We ran PBEsol on ScAg4Al [F-43m] (remark: doubtful) and found that its electronic density of states near the Fermi level (within about 0.2 eV) is 0.233 states/eV per atom. We ran PBEsol on Mg2Ag2Ga2SeS5 [P1] (remark: doubtful) and found that its hole conductivity effective mass (directional harmonic mean) is 1.011 m0. We ran TASK on RbK2ScCl6 [R-3] (remark: doubtful) and found that its hole conductivity effective mass (directional harmonic mean) is 8.141 m0. When LiCu3 [R-3m] is calculated with PBEsol, the lattice parameter a is 5.057 Å, the unit-cell edge length c is 6.169 Å, the ρ_calc is 7.204 g/cm3, the ⟨d_NN⟩ is 2.522 Å and the average distance between Li and its 12 nearest neighbours is 2.525 Å. We ran r²SCAN on Cs2Fe4Se3S [Amm2] and found that its average volume per atom is 21 Å^3/atom. When LuZnPO [R-3m] is calculated with PBEsol, the formation energy from the elements is -1.9 eV/atom. We ran PET-MAD-S 1.6 (machine-learned potential) on V2S3 [R-3c] (at 4 GPa) and found that its frequency of the lowest Γ-point optical mode (negative values denote imaginary frequencies) is 161.6 cm-1. When NiIr2 [P-3m1] is calculated with PBEsol, the electronic density of states near the Fermi level (within about 0.2 eV) is 1.303 states/eV per atom, the mean Fermi velocity ⟨v_F⟩ is 3.899 10⁵ m/s, the max. atomic spin moment m_s is 0.081 μ_B, the isotropically averaged Drude plasma energy is 7.588 eV, the intraband plasma frequency ω_p (E ∥ ab) is 7.870 eV and the unscreened plasma frequency along c is 6.991 eV. We ran HSE06 on AuAgSn [Imm2] (remark: doubtful: it relaxed to a cell whose proportions differ from the given one's by over 8%) and found that its electronic density of states near the Fermi level (within about 0.4 eV) is 0.277 states/eV per atom and its highest zone-center phonon frequency of the computed cell is 160.2 cm-1. When Ag2SnGeBr6 [R3] (-1.5% uniaxial strain along [0001]) is calculated with PBEsol, the elastic strain energy is 0.274 meV/atom and the tension-positive uniaxial stress is -0.203 GPa. When Cu3NbSe3Te [R3m] is calculated with r²SCAN, the frequency of the lowest Γ-point optical mode (negative values denote imaginary frequencies) is 72.49 cm-1, the mean κ_lat (T = 300 K) is 4.745 W/m-K, the 300 K lattice thermal conductivity (LTC) transverse to the c axis is 4.610 W/m-K, the phonon thermal conductivity along the c-axis at 300 K is 5.014 W/m-K and the average lattice thermal conductivity of the isotopically pure crystal at 300 K is 4.822 W/m-K. We ran r²SCAN on Sm2SbO2 [I4/mmm] and found that its electronic density of states near the Fermi level (within about 0.2 eV) is 1.179 states/eV per atom, its spin polarisation near the Fermi level is 88.92 % and its max. atomic spin moment m_s is 5.036 μ_B. When L12 AuTi3 is calculated with MACE-MPA-0 (machine-learned potential), the frequency of the lowest Γ-point optical mode (negative values denote imaginary frequencies) is 98.82 cm-1. We ran r²SCAN on BaCu2S2 [I41/amd] (remark: without LO-TO splitting) and found that its top zone-centre optical mode is 394 cm-1. When SrMgSe2 [R3m] is calculated with PET-MAD-S 1.6 (machine-learned potential), the average volume per atom is 25 Å^3/atom. We ran PBEsol on ScBiAs2O8 [Pnc2] and found that its formation energy from the elements is -1.8 eV/atom.